First-principles data

Calculations on orthorhombic ordered AlP0.25As0.75 (Pmm2, No. 25) (+2% isotropic strain within the (001) plane) with LAK yield a volume of 23.3 Å³/atom.